DFT results

We ran TASK on r2SCAN geometries on P63mc 4H-SiC with 6.25% Tl occupancy of the C sublattice (3.0×10²¹ cm⁻³) (neutral dopants periodically arranged on hexagonal sites (4 Si neighbors, symmetry 3m), undoped lattice constants from r2SCAN, SOC omitted) (remark: not checked against measurements; the structure may be peculiar to so small a cell; another form is close in energy, and other methods may prefer it) and found that its theoretical centroid of the Tl p-derived gap state above the VBM is 2.18 eV, its theoretical low-energy edge of the Tl p gap level, E − EV is 1.50 eV, its theoretical top of the Tl p impurity level in the band gap, relative to the valence band maximum is 2.89 eV, its electron filling of the thallium p level in the bandgap is 81 % and its projected weight on Tl of the Tl p-orbital gap state is 33 %.